DFT results

ordered Rb0.5Li0.5Br (space group Cmcm), (001) slab, top layer half a layer of RbLiBr, then Br; r2SCAN+rVV10; ESS − EV (filled surface states) 0.18 eV; lowest empty surface level below the bottom of the conduction band 0.11 eV; isotropic surface stress f (tensile positive) 0.0 N/m
NaSbF6 (space group Fm-3m), (110) slab, top layer 2 F, then NaSbF2; r2SCAN; ESS − EV (filled surface states) 0.70 eV; isotropic surface stress f (tensile positive) 0.1 N/m
SrCuF4 (space group I4/mcm), (112) slab, top layer F, then 2 F, F and Sr2Cu2; r2SCAN; ESS − EV (filled surface states) 0.46 eV; lowest empty surface level below the bottom of the conduction band 1.26 eV; isotropic surface stress f (tensile positive) 1.2 N/m
MgS2O7 (space group P-1), (010) slab, top layer half a layer of Mg, then O; r2SCAN; ESS − EV (filled surface states) 0.68 eV; lowest empty surface level below the bottom of the conduction band 0.19 eV; isotropic surface stress f (tensile positive) -0.1 N/m
Ba6Y2Ti4O17 (space group P63/mmc), (10-10) slab, top layer Ba2O4 (out of Ba4Ti4O6), then 2 O, Ba2Ti4O2 (out of Ba4Ti4O6) and 8 O; r2SCAN; ESS − EV (filled surface states) 1.14 eV; lowest empty surface level below the bottom of the conduction band 1.15 eV; isotropic surface stress f (tensile positive) 0.7 N/m
cobaltite (CoAsS), (010) slab, top layer S, then Co; r2SCAN; ESS − EV (filled surface states) 0.21 eV; lowest empty surface level below the bottom of the conduction band 0.13 eV; isotropic surface stress f (tensile positive) 0.2 N/m
SrZrF6 (space group Cmme), (201) slab, top layer 2 F, then 2 F and 2 F; r2SCAN; ESS − EV (filled surface states) 0.46 eV; isotropic surface stress f (tensile positive) 1.7 N/m
SrMgB2O5 (space group P21/c), (10-1) slab, top layer half a layer of Sr, then Mg, O, O, O, B4O4, O, O, O, Mg and 2 Sr; r2SCAN; ESS − EV (filled surface states) 0.67 eV; lowest empty surface level below the bottom of the conduction band 1.40 eV; isotropic surface stress f (tensile positive) -1.1 N/m
γ-TeO2 (space group P212121), (011) slab, top layer Te, then 2 O; r2SCAN; ESS − EV (filled surface states) 0.12 eV; isotropic surface stress f (tensile positive) 0.8 N/m
alpha-MnMoO4-type CrVO4, (010) slab, top layer 2 O (out of 6 O), then Cr, half a layer of V, 4 O (out of 6 O) and Cr2V2O4; r2SCAN+U; ESS − EV (filled surface states) 0.46 eV; lowest empty surface level below the bottom of the conduction band 0.22 eV; isotropic surface stress f (tensile positive) 1.1 N/m
AgInP2O7 (space group P21/c), (001) slab, top layer half a layer of In, then Ag, O, 2 O, 2 O, O, O, P, P, P, P, O, O, 2 O, 2 O, O, Ag, 2 In and Ag; r2SCAN; ESS − EV (filled surface states) 0.52 eV; isotropic surface stress f (tensile positive) -0.6 N/m
ZnB4O7 (space group Cmcm), (100) surface, ending in O over B; r2SCAN; ESS − EV (filled surface states) 0.99 eV; lowest empty surface level below the bottom of the conduction band 0.15 eV; isotropic surface stress f (tensile positive) 2.6 N/m